Task: estimate the r²SCAN+rVV10 result for a C atom (in C3H10N, which has no bond to the surface; bonded to 3 H and C) of reacted HNEtMe (turned into C3H10N (with H from the slab, with no bond to the surface)) on α-cristobalite SiO2(101) with 4.9 single silanols per nm² (coverage 0.61 per nm²) (remark: other products may be lower).
Answer: bond length C-H 1.09 Å, bond length C-C 1.51 Å and height above the adsorbate-free surface's top heavy atom 1.9 Å